MGGAC predicts that the (11-20) surface of RbGeO6I (P312) (10.1 Å film) has an ionization potential of 6.78 eV.
r²SCAN predicts that the SrRhO6At(11-20) surface (No. 149) (5.4 Å film) has an ionization potential of 5.45 eV.
MGGAC predicts that a sheet of At (Cmce) (1 layer) has an ionization potential of 6.13 eV.
HSEsol predicts that the VGeSb(100) surface (No. 129) (7.2 Å film) has a density of states within about 0.2 eV of the Fermi energy of 0.219 states/eV per atom, a spin polarisation of the electronic states near the Fermi level of -61.93 % and a maximum site-projected spin moment of 2.078 μ_B.